First-principles data

Formula, Symmetry, Case, Method, Remark, Result, expt.
tetragonal niobium(IV) fluoride (NbF4), #139, -, r²SCAN+D3(BJ), -, lattice constant a 4.074 Å; lattice constant c 7.912 Å; density 4.271 g/cm³; mean distance to the nearest neighbour 1.939 Å; mean spacing of the layers 3.956 Å, "a = 4.081 Å (SnF4 type), density 4.13 g/cm³ (powder, calculated from measured cell, X-ray diffraction)"
monoclinic CuIn3, #11, -, r2SCAN, -, lattice constant a 4.260 Å; lattice constant b 7.881 Å; lattice constant c 5.445 Å; density 7.841 g/cm³; mean distance to the nearest neighbour 2.757 Å; β of the conventional cell 109.0 °, -
cubic MgTl2CoF6, #225, "Fe at the Co position (Fe_Co), 1 in 4", r2SCAN, -, lattice constant a 8.212 Å; mean distance from the doped site to its 6 nearest neighbours 2.065 Å; change in volume per atom 0.538 %, -
tetragonal BaCoGa6, #123, "Zn at the Ga position (Zn_Ga) (next to 5 Ga), 8.33% Zn", r2SCAN, -, lattice constant a 4.301 Å; lattice constant c 8.223 Å; mean distance from the doped site to its 5 nearest neighbours 2.607 Å; change in volume per atom -0.439 %, -
BaO, P42/mnm, "Y substituting for Ba, 1 in 16", r2SCAN, -, lattice constant a 7.050 Å; lattice constant c 4.295 Å; mean distance from the doped site to its 4 nearest neighbours 2.170 Å; change in volume per atom -1.445 %, -
cubic MgTaRuCo, #216, "Ir at the Co position (Ir_Co), 1 in 8", r2SCAN, -, lattice constant a 6.123 Å; mean distance from the doped site to its 8 nearest neighbours 2.681 Å; change in volume per atom 0.894 %, -
trigonal GST147, -, "Ir at the Sb position (Ir_Sb) (site 2 of 2), 1 in 12", r²SCAN+rVV10, -, lattice constant a 4.247 Å; lattice constant c 23.72 Å; mean distance from the doped site to its 6 nearest neighbours 2.712 Å; change in volume per atom -1.828 %, -
rhombohedral Mg2Fe3Sn, #166, -, PBEsol, -, lattice constant a 5.016 Å; lattice constant c 12.75 Å, -
orthorhombic In2SnTeO8, #65, -, r2SCAN, -, lattice constant a 6.654 Å; lattice constant b 6.954 Å; lattice constant c 6.426 Å, -
orthorhombic AuCu14Zn, #38, -, r2SCAN, -, lattice constant a 8.394 Å; lattice constant b 5.141 Å; lattice constant c 8.906 Å, -
monoclinic Sn4AsSeS2, #10, "Br at the S position (Br_S) (site 1 of 2), 1 in 8", r2SCAN, "doubtful: the cells may differ in a second way, such as a distortion that only some of them made, so their differences needn't come from the stated change", lattice constant a 7.226 Å; lattice constant b 4.181 Å; lattice constant c 7.235 Å; change in volume per atom 3.560 %, -
tetragonal Fe2Co3Ni3, #115, "Cu at the Fe position (Cu_Fe) (next to 8 Co and 4 Ni), 1 in 8", PBEsol, -, lattice constant a 3.510 Å; lattice constant c 6.869 Å; mean distance from the doped site to its 12 nearest neighbours 2.471 Å; change in volume per atom -0.003 %, -
triclinic Sr3Pd3Si, #2, -, r2SCAN, -, lattice constant a 4.368 Å; lattice constant b 6.155 Å; lattice constant c 14.54 Å, -
hexagonal TiCu2, #194, "Zn at the Cu position (Zn_Cu) (site 1 of 2), 1 in 24", r2SCAN, -, lattice constant a 4.861 Å; lattice constant c 7.911 Å; mean distance from the doped site to its 6 nearest neighbours 2.449 Å; change in volume per atom 0.467 %, -
trigonal Y6CuBi2, #157, -, r2SCAN, -, lattice constant a 8.400 Å; lattice constant c 4.191 Å, -
monoclinic Fe6Ga2Al, #12, -, r2SCAN, -, lattice constant a 4.495 Å; lattice constant b 13.12 Å; lattice constant c 4.319 Å; density 7.382 g/cm³; mean distance to the nearest neighbour 2.477 Å; β of the conventional cell 117.7 °, -
triclinic CaGe2O5, -, "W at the Ca position (W_Ca), 1 in 4", r2SCAN, -, lattice constant a 5.406 Å; lattice constant b 5.606 Å; lattice constant c 6.943 Å; change in volume per atom 1.145 %, -
rhombohedral CoPt2Al4, #166, -, r2SCAN, -, lattice constant a 4.169 Å; lattice constant c 20.31 Å; density 9.075 g/cm³; mean distance to the nearest neighbour 2.532 Å; shortest distance between two atoms 2.521 Å, -
triclinic MgZn7S4Se4, #1, "Hg at the Zn position (Hg_Zn) (site 2 of 7), 1 in 14", r2SCAN, -, lattice constant a 3.956 Å; lattice constant b 7.580 Å; lattice constant c 12.30 Å; mean distance from the doped site to its 4 nearest neighbours 2.586 Å; change in volume per atom 1.722 %, -
stannite-type Cu2HgSnS4, -, "Si at the S position (Si_S), 6.25% Si", r2SCAN, -, lattice constant a 5.568 Å; lattice constant c 11.06 Å; change in volume per atom 0.467 %, -
rhombohedral silver gallium ditelluride (AgGaTe2), #160, -, r2SCAN, -, lattice constant a 4.477 Å; lattice constant c 21.65 Å, -
stannite Cu2CdSiTe4, -, -, r2SCAN, -, lattice constant a 6.153 Å; lattice constant c 11.85 Å, a = 6.11 Å (tetragonal)
ZrIn2Al, I4/mmm, "Ga substituting for Al, 1 in 9", r2SCAN, -, lattice constant a 4.134 Å; lattice constant c 9.658 Å; mean distance from the doped site to its 12 nearest neighbours 3.093 Å; change in volume per atom 0.001 %, -
LaNi2In, Pmma, "Hg substituting for In, 1 in 8", r2SCAN, -, lattice constant a 5.250 Å; lattice constant b 4.106 Å; lattice constant c 7.158 Å; mean distance from the doped site to its 4 nearest neighbours 2.760 Å; change in volume per atom -0.369 %, -
rutile vanadium(IV) oxide, -, "Ge at the O position (Ge_O), 1 in 16", r2SCAN, -, lattice constant a 4.650 Å; lattice constant c 2.913 Å; mean distance from the doped site to its 3 nearest neighbours 1.855 Å; change in volume per atom 7.987 %, -
monoclinic Co3NiP4, #6, -, r2SCAN, -, lattice constant a 5.046 Å; lattice constant b 3.271 Å; lattice constant c 5.561 Å, -
monoclinic Mg2La3In, #12, "Tl at the In position (Tl_In), 1 in 4", r2SCAN, -, lattice constant a 5.591 Å; lattice constant b 16.84 Å; lattice constant c 3.999 Å; mean distance from the doped site to its 8 nearest neighbours 3.428 Å; change in volume per atom 0.107 %, -
trigonal ZrTi2Sn2S10, #156, "Br at the S position (Br_S) (site 6 of 10), 1 in 30", r²SCAN+D3(BJ), -, lattice constant a 3.580 Å; lattice constant c 29.17 Å; mean distance from the doped site to its 3 nearest neighbours 2.821 Å; change in volume per atom 0.675 %, -
orthorhombic Ga4Al3P7, #44, "Si at the Ga position (Si_Ga) (site 1 of 2), 1 in 8", r2SCAN, -, lattice constant a 3.876 Å; lattice constant b 26.86 Å; lattice constant c 5.436 Å; mean distance from the doped site to its 4 nearest neighbours 2.285 Å; change in volume per atom -0.883 %, -
orthorhombic AgGaSTe, #24, "Ge at the Ga position (Ge_Ga), 25% Ge", r2SCAN, -, lattice constant a 5.933 Å; lattice constant b 6.262 Å; lattice constant c 11.30 Å; mean distance from the doped site to its 4 nearest neighbours 2.574 Å; change in volume per atom 2.002 %, -
tetragonal Cu2La2O2SSe, #99, -, HSE06, -, lattice constant a 4.017 Å; lattice constant c 8.708 Å; density 6.475 g/cm³; mean distance to the nearest neighbour 2.399 Å; mean distance from La to its 4 nearest neighbours 2.359 Å, -
Ca2Nb2O7, Fd-3m, "Pt substituting for Nb, 1 in 8", r2SCAN, -, lattice constant a 10.41 Å; mean distance from the doped site to its 6 nearest neighbours 1.982 Å; change in volume per atom -0.731 %, -